Relaxed structures from a DFT study of Ti(NMe2)4 adsorbed on hydroxylated β-Ga2O3(010), with 5.8 terminal OH and 5.8 bridging OH per nm²

They can include metastable forms and reference structures, such as a clean host or a free molecule. Learned potentials proposed many of the starting structures, and made any amorphous part.

The free adsorbate (C8H24N4Ti), relaxed in r2SCAN+rVV10:
37
C8H24N4Ti
Ti -0.006 0.007 0.015
C 1.797 -1.12 -2.154
N 1.502 -0.874 -0.763
C 2.487 -1.458 0.121
H 1.839 -2.198 -2.374
H 1.032 -0.674 -2.789
H 2.772 -0.696 -2.439
H 2.564 -2.547 -0.018
H 2.227 -1.272 1.167
H 3.489 -1.036 -0.054
C -0.503 2.63 1.015
N 0.557 1.726 0.622
C 1.862 2.333 0.687
H -0.524 3.532 0.386
H -1.479 2.143 0.925
H -0.391 2.96 2.059
H 2.626 1.621 0.375
H 2.1 2.67 1.707
H 1.932 3.216 0.033
C -2.528 -0.612 -1.52
N -1.35 0.202 -1.336
C -1.296 1.3 -2.275
H -3.451 -0.024 -1.4
H -2.554 -1.423 -0.79
H -2.558 -1.057 -2.526
H -2.178 1.953 -2.19
H -0.407 1.911 -2.103
H -1.259 0.94 -3.315
C -0.996 -0.614 2.827
N -0.671 -1.027 1.484
C -0.815 -2.454 1.296
H -0.865 0.463 2.94
H -2.037 -0.86 3.086
H -0.354 -1.112 3.57
H -0.522 -2.742 0.282
H -0.186 -3.022 1.998
H -1.854 -2.784 1.45
